1. tetragonal SrIrCoSi2 in I-4m2, #119: PBEsol electron-phonon resistivity at 300 K 18 μΩ-cm
2. cubic ZrCu2Hg in Fm-3m, #225: PET-MAD-S 1.6 (machine-learned potential) ΔHf -0.1 eV per atom
3. orthorhombic Hf2ScMn3Ge3 in Amm2, #38: PET-OMat-S (machine-learned potential) transverse elastic wave velocity in the polycrystal 2.749 km/s, Debye temperature from elastic constants 360.3 K
4. monoclinic K3AlGa2Sb3H3 in Cm, #8: r2SCAN conduction-band effective mass 0.12 m0
5. tetragonal Li2ScBS4 in I-4, #82: rSCAN theoretical smallest valence-to-conduction band gap at the same k-point 2.994 eV
6. monoclinic MgLa2SiO6 in C2/m, #12: MACE-MPA-0 (machine-learned potential) ΔHf -3.3 eV per atom
7. MgZn4S4Se in R3m, +1% biaxial strain in the (0001) plane: r2SCAN E_strain 1.823 meV/atom, average of the two in-plane principal stresses (tension taken as positive) 1.385 GPa
8. V2CuSi in P4/mmm: PET-OMat-S (machine-learned potential) lowest optical phonon frequency at Γ (imaginary shown as negative) 157.9 cm-1
9. trigonal In2Ga5AlP8 in P3m1, #156: PET-MAD-S 1.6 (machine-learned potential) polycrystalline shear modulus in the Voigt-Reuss-Hill approximation 43.54 GPa, Young's modulus E in the Hill approximation 109.6 GPa, C11 137.3 GPa, C12 51.00 GPa, C13 33.51 GPa, C33 171.4 GPa
10. trigonal AlSiP in P3m1, #156: SCAN+rVV10 volume per atom 20 Å^3/atom
11. monoclinic SrSnHgO2Br2 in Cm, #8, at the lattice parameters of SrSnHgO2Cl2: HSE12s theoretical bandgap 3.1 eV
12. hexagonal Ru3Zn in P-6m2, #187, +2% biaxial strain in (10-10), no Poisson relaxation: r2SCAN (remark: without LO-TO splitting) highest-frequency Γ mode without LO–TO splitting 257 cm-1